DFT results

With DFT (r2SCAN), we obtain for KSbS2 (space group C2/c, No. 15) a mean atomic volume of 30 A^3/atom.